m-ZrO2, fluorine incorporated on the oxygen sublattice neighboring calcium incorporated on the zirconium sublattice, net charge 0, electron spin 1/2, host O site with 3 bonds to Zr averaging 2.09 Å, symmetry close to C1 / r2SCAN on HSE06 geometries (remark: this charge is never the stable one) / net spin on all the Ca atoms: 0.01 electrons / net spin on all the F atoms: 0.00 electrons / net spin on all the O atoms: 1.01 electrons / net spin on all the Zr atoms: -0.03 electrons